DFT results

amorphous InGaZnO4 surface at a coverage of 6.9 OH per nm², C atom (bonded to 3 H and Al; C-Al 1.97 Å) of intact adsorbed AlMe3, θ = 0.86 nm⁻²; r²SCAN ΔSCF on r²SCAN+rVV10 geometries (remark: not checked against measurements; one small patch, and a learned potential made the glass; the surface is metastable, as it has a lower form; at best metastable, as a reacted form is lower); ΔEB(C 1s) relative to gaseous Me3Al (reference C bound to 3 H and Al): -1.78 eV; C 1s XPS binding energy shift due to initial-state effects, relative to C attached to 3 H and Al in trimethylaluminum (TMA) vapor: -0.99 eV; final-state (screening) part of the C 1s shift (relative to C bonded to 3 H and Al in gaseous AlMe3): -0.79 eV
amorphous SiO2 with 4.1 Si-CH3 per nm², (cyclopentadienyl)tris(dimethylamido)hafnium adsorbed, 1.45 nm² cell; transition-state theory on rev-vdW-DF2//r²SCAN+rVV10 (remark: not checked against measurements; one patch of a glass that a learned potential made; the slab may have a lower form); molecular desorption activation energy from the local Arrhenius slope at 250 °C: 0.59 eV; log10 of the first-order rate constant for molecular desorption in s⁻¹ at 150 °C: 11.6; log10 of the first-order rate constant for molecular desorption in s⁻¹ at 250 °C: 13.0
hydroxylated monoclinic HfO2(-111), with 2.3 terminal OH and 2.3 bridging OH per nm², surface O atom (bonded to 2 H and Hf; donating an H bond to O; 0.4 Å above the adsorbate-free surface's top heavy atom) beside reacted BuPO3H2 (split into C4H10O3P (on Hf) and H (on O)), coverage 0.76 per nm²; r²SCAN ΔSCF on r²SCAN+rVV10 geometries (remark: its lab check passed, but had no case like this; other products may be lower); binding energy Eb of the oxygen 1s level with respect to the vacuum level of the surface without adsorbates (calibrated to one measured line): 538.53 eV; ΔBE(O 1s) vs. the substrate peak: 3.33 eV; ΔBE_initial(O 1s) vs. substrate peak: 1.39 eV; O 1s final-state shift vs. the substrate line: 1.94 eV
W5 cluster on Mo(110), lowest-energy structure found, unreacted with the surface; GGA-PBEsol (remark: the same calculation in r2SCAN+rVV10 missed its lab check); Eb = [n E_adatom/slab − E_cluster/slab − (n − 1) E_slab]/n: 0.61 eV; energy to remove one atom from the cluster as an isolated adatom: 0.61 eV; per-atom energy with the bulk metal as zero: 1.19 eV; E_bind per atom, free-atom reference (positive = stable): 7.96 eV; fragmentation energy into adsorbed clusters of 3 and 2 atoms: 1.28 eV